formula	case	method	remark	result
2H-tungsten(IV) selenide	P_Se	r2SCAN+rVV10 with HSE06 band edges + a hydrogenic model with r2SCAN's band mass	this method missed its lab check	transition level above valence band (0/-1) 0.09 eV; transition level below conduction band (0/-1) 1.41 eV
dissociative attachment of a free electron to PO₂Cl (gas phase, products PO₂⁻ and Cl)	-	CCSD(T)//ωB97X-D3(BJ)	not checked against measurements	thermochemical threshold energy at 0 K 0.03 eV
an adlayer of EtCp on Ir(111)	1.03 nm² cell	RPBE//rev-vdW-DF2	not checked against measurements; a forced packing, past saturation	mean formation energy per adsorbate (3.9 per nm², against CH4(g) and H2(g)) 8.80 eV
P21/c Hf₀.₅Zr₀.₅O₂ with 6.25% of the cations replaced by Ho, charge-balanced by O vacancies at 1.56% site concentration	fully relaxed, single Hf₁₅Zr₁₅Ho₂O₆₃ SQS	DFT (LDA)	not checked against measurements	shortest edge of the pseudocubic cell 5.101 Å; middle edge of the pseudocubic cell 5.165 Å; longest edge of the pseudocubic cell 5.255 Å
the aqueous cleavage of the Si-H bond of Si(OH)3-H by OH⁻	3 further explicit waters, etchant at 1 mol/L, associative path	ωB97M-V/SMD//B3LYP-D4	this method missed its lab check	electronic energy of the reactant complex relative to the separated reactants -87.7 kJ/mol; electronic energy of the first transition state relative to the separated reactants (Si-O forms) -35.2 kJ/mol; electronic energy of the first intermediate relative to the separated reactants (adduct) -73.1 kJ/mol; electronic energy of the second transition state relative to the separated reactants (Si-H breaks) -25.4 kJ/mol; electronic energy of the second intermediate relative to the separated reactants (with the bond broken and a new group on the center) -56.9 kJ/mol; electronic energy of the third transition state relative to the separated reactants (H transfer) -47.1 kJ/mol
diffusion of the Mo self-interstitial in bulk tetragonal MoSi2	-	RPBE+D4	the same calculation in r2SCAN missed its lab check	migration barrier 1.33 eV
bare Cu(111) surface	ordered monolayer of the phosphonic acid C6H7O3P (R-PO(OH)2 → RPO3* + H2, R = phenyl), grafting density 5.21 molecules/nm², 2 per simulation cell	r2SCAN+rVV10 on rev-vdW-DF2 geometries	not checked against measurements	work function of the uncoated surface 4.95 eV
bare AlN(10-10)	band of the antisymmetric C-H stretch of CH3 bonded to Si (the lower in wavenumber of 2 such; 2 modes per cell) at the reacting site after the step SiMe3(NMe2) → SiMe3* + NMe2*, 0.9 nm² cell	r2SCAN+rVV10	the product may have lower forms	harmonic wavenumber (intensity-weighted mean) 3089 cm-1; anharmonic wavenumber (Morse estimate) 2963 cm-1; harmonic wavenumber with D in place of H 2284 cm-1
gas-phase reaction BH2I → BI + H2	-	r2SCAN-D4//PBE0-D3(BJ)	not checked against measurements	reaction enthalpy at 298 K 297.1 kJ/mol
clean Cu₂O(111) surface	reaction Cu(tfac)* + H* (on O) → Cu vacancy holding 1 H + Cu(tfac)(g) (tfac = trifluoroacetylacetonate) at a top Cu atom (originally bonded to 1 O), A = 1.24 nm² per surface cell	r2SCAN+rVV10	not checked against measurements; its electronic state is in doubt	desorption energy of the etch product 3.26 eV
a-Al₂O₃ (7.2 OH/nm²)	surface O atom (bonded to H and Al, and to In of the adsorbate; level with the adsorbate-free surface's top heavy atom) beside intact adsorbed InMe3, surface coverage 0.90 nm⁻²	r2SCAN ΔSCF on r2SCAN+rVV10 geometries	its lab check passed, but had no case like this; one small patch, and a learned potential made the glass; the surface is metastable, as it has a lower form; at best metastable, as a reacted form is lower; a bond of the surface opens	core-level O 1s binding energy (from the vacuum level of the adsorbate-free surface, calibrated to one measured line) 536.92 eV; core-level O 1s binding-energy shift (relative to the substrate's own line) 0.89 eV; initial-state part of the O 1s shift (relative to the substrate's own line) 0.20 eV; final-state (screening) part of the O 1s shift (relative to the substrate's own line) 0.69 eV
extra In atom in borosilicate glass with four B to 15 Si	q = 0, ensemble mean over amorphous models, lowest-energy site in each	DFT-r2SCAN	the glass is a bond-switching model	Bader charge of In 0.39 e; net spin moment 1 μB
amorphous SiO2 with 1.4 free OH per nm²	reaction Si* + 2 BCl3(g) → [2 B in Si's place, with 2 Cl adsorbed]* + SiCl4(g) at a top Si atom (originally bonded to 4 O), 1.45 nm² cell	HSE06-D3(BJ)//r2SCAN+rVV10	not checked against measurements; a state may be metastable; one patch of a glass that a learned potential made; the site is in a strained three-membered ring; the surface is metastable, as it has a lower form	reaction energy of the conversion -3.27 eV
reaction AlH₂(OH₂)(g) + e⁻ → AlH₂⁺(g) + H₂O(g) + 2e⁻	-	B2GP-PLYP-D3(BJ)//ωB97X-D3(BJ)	not checked against measurements	thermochemical threshold energy at 0 K 7.64 eV
In-Ga-Zn oxide (amorphous, 10:1:1 metal atomic ratio)	In atom (neighbours O at 2.08, 2.14, 2.16, 2.24, 2.26 and 2.29 Å; nearest metal Ga at 2.99 Å; 2.6 Å from the defect) at interstitial H (charge +1; as a hydroxyl; nearest metals In at 2.6 Å, In at 2.7 Å, In at 2.7 Å, Ga at 2.9 Å and In at 3.0 Å)	HSE06 ΔSCF on r2SCAN geometries	not checked against measurements; a learned potential made the glass; without the cell's charged background, about 0.2 eV higher per unit of positive charge	core-level In 3d binding-energy shift (relative to its element's mean in the defect-free film) 0.33 eV
O interstitial in amorphous InGaZnO₄ (cooling rate 3 K/ps)	peroxide-type site, coordination in charge state 0: O_a (Ga 1.98 Å, In 2.13 Å), O_b (Zn 2.01 Å, In 2.23 Å)	DD-PBE0	a learned potential made the glass; not checked against measurements, and a related check on crystals missed; a single hole may be bound too weakly; one site in one model	effective correlation energy U -0.25 eV